cubic Ag1 Cs2 F6 Ga1 (No. 225) by r2SCAN shifted to the HSE06 gap → optical absorption edge at 10 μm⁻¹ (direct transitions only) 8.14 eV, direct-transition absorption coefficient α(589 nm) 0.00 per μm, ideal solar cell efficiency for a 0.5 μm thick absorber with direct absorption only 0.0 %
Ru$_{2}$AuAl$_{3}$ (P4/mmm, tetragonal) by r2SCAN meta-GGA → elastic constant C$_{11}$ 329 GPa, elastic constant C$_{12}$ 140 GPa, elastic constant C$_{13}$ 113 GPa, elastic constant C$_{33}$ 339 GPa, elastic constant C$_{44}$ 92.0 GPa, elastic constant C$_{66}$ 117 GPa
C$_{8}$H$_{13}$F$_{2}$N$_{3}$O$_{3}$S (P2$_{1}$, monoclinic) by r2SCAN + SOC → spin splitting ΔE$_{VB}$ 0.00 meV, spin-orbit-induced spin splitting in the conduction band 0.00 meV
Mn$_{3}$SbO$_{8}$ (P6$_{3}$mc, hexagonal) by r2SCAN+U → μ$_{0M}$ 0.87 T, electron spin polarisation at ε$_{F}$ 100 %
Mg$_{2}$VRh$_{5}$B$_{2}$ (P4/mbm, tetragonal) by r2SCAN meta-GGA → mean atomic volume 12.7 Å^3/atom
La$_{3}$Rh$_{7}$B$_{2}$ (I4/mmm, tetragonal) by r2SCAN meta-GGA → average QTAIM atomic volume of La 19.8 Å3, average QTAIM atomic volume of Rh 18.6 Å3, average QTAIM atomic volume of B 6.8 Å3
tetragonal CsAuCl3 perovskite (I4/mmm) by r2SCAN+rVV10 → electron effective mass m$_{n}$* (density of states) 1.7 m₀, N$_{c}$ at 300 K 5.7e+19 cm^-3, ΔE to next CB 3.04 eV, hole eff. mass 0.24 m₀, hole density-of-states effective mass 0.90 m₀, effective DOS N$_{v}$ (T = 300 K) 2.1e+19 cm^-3
La$_{8}$Ge$_{3}$Te$_{4}$S (R-3m, rhombohedral) by r2SCAN+rVV10 → N(E$_{F}$) including spin-orbit coupling 0.32 per eV per atom
HfBi2 (Pnnm) by r2SCAN+rVV10 → modulus of rigidity 43.1 GPa, modulus of elasticity 110 GPa, Poisson's coefficient ν 0.27, crystallographic density D$_{x}$ 12.5 g/cm3, B 79.3 GPa, A$_{U}$ 0.20
TaNiIrGa (I-4m2) by r2SCAN meta-GGA → ε$_{1}$ at 633 nm 16, absorptive part ε$_{2}$ of the complex permittivity for 633 nm light 33
Ni$_{9}$GaSb$_{2}$ (P4/mmm, tetragonal) by r2SCAN meta-GGA → CIELAB lightness 84, a* (CIELAB colour) 0.00, CIELAB b* (+ yellow, − blue) 11, metric chroma C*$_{ab}$ 11
C$_{6}$H$_{12}$O$_{2}$N$_{2}$ (P-1, triclinic) by r2SCAN + SOC → spin splitting ΔE$_{VB}$ 0.00 meV, valence-band spin-splitting constant 0.00 eV Å, spin-orbit-induced spin splitting in the conduction band 0.00 meV, linear spin-splitting coefficient of the conduction band 0.00 eV Å